DFT results

- K2Al2SO3 (space group R-3m): GGA-PBE mass density 2.173 g/cc, avg. NN distance r_NN 2.213 Å, a 5.738 Å, unit-cell parameter c 17.06 Å, K-site bond length averaged over the 23 nearest neighbours 3.736 Å
- Ga4TeSe2S (space group R3m), -2.25% uniaxial strain along [11-20]: PBE+D3(BJ) mean atomic volume 24.6 Å^3/atom
- PtReS4 (space group P2/m): rev-vdW-DF2 a 5.123 Å, unit cell dimension b 3.335 Å, unit-cell parameter c 6.339 Å, mass density 7.819 g/cc, avg. NN distance r_NN 2.393 Å, cell angle beta (conventional cell) 92.33 degrees
- SnBrI (space group P3m1): GW (G₀W₀@LDA) computed energy gap 2.83 eV